At the DFT (r2SCAN) level, Mg2La4IrRh5Ga8 (Fmm2) shows an excess enthalpy over a mechanical mixture of P4̄m2 MgLa₂Ir₃Ga₄ and P4̄m2 MgLa₂Rh₃Ga₄ of 0.230 meV per atom.